hydroxylated α-Al2O3(0001) surface with 5.1 terminal and 5.1 bridging OH groups per nm², surface Al atom (bonded to 4 O, and to O of the adsorbate; 1.6 Å below the adsorbate-free surface's top heavy atom) beside intact adsorbed EtOH, θ = 0.73 nm⁻²
functional: r2SCAN+rVV10
remark: a bond of the surface opens
shortest bond length Al-O: 1.73 Å
longest bond length Al-O: 1.93 Å
bond length Al-O (to the adsorbate): 1.99 Å